DFT results

## FeAuO₂ (R-3m), temperature: 300
Boltzmann equation in PET-OMat, on a structure that the potential relaxed and DFT didn't results
remark: without scattering by spins
κph,b (300 K, MLIP + BTE): 16.83 W/(m K)
lattice contribution to the c-axis thermal conductivity at room temperature from Boltzmann transport theory with a machine learning potential (MLP): 34.46 W/(m K)

## InSb, temperature: 300
Boltzmann equation in PET-MAD, on a structure that the potential relaxed and DFT didn't results
remark: without scattering by electrons
κph,b (300 K, MLIP + BTE): 16.33 W/(m K)
lattice contribution to the c-axis thermal conductivity at room temperature from Boltzmann transport theory with a machine learning potential (MLP): 16.33 W/(m K)
expt.: thermal conductivity 15.5 W/(m K)

## NaNi₃O₆ (C2/m), temperature: 300
Boltzmann equation in PET-OMat, on a structure that the potential relaxed and DFT didn't results
remark: without scattering by spins
κph,b (300 K, MLIP + BTE): 15.08 W/(m K)
lattice contribution to the c-axis thermal conductivity at room temperature from Boltzmann transport theory with a machine learning potential (MLP): 2.48 W/(m K)